First-principles data

Mg2STe [I-42d, #122]
functional: PBEsol
calculated smallest direct gap: 2.389 eV